Calculated properties

## tetragonal ordered CdSn0.5Ge0.5As2 (100) surface (No. 121), slab thickness = 14.7 Å
HISS results
calculated band gap: 0.56 eV

## Zr3Au2In (P4/mmm), neutral In vacancy, 24-atom cell
DFT-HSE06 results
density of states within about 0.4 eV of the Fermi level: 0.815 states/eV per atom

## cubic Li2S (110) surface, slab thickness = 22.1 Å
DFT-PBEsol results
electron affinity: 2.09 eV

## Hf2Sn3S10 (P-3m1), neutral Hf vacancy, 45-atom cell, from the pure elements
rev-vdW-DF2 results
remark: doubtful: it includes the strain energy of another functional's geometry
defect formation energy: 7.56 eV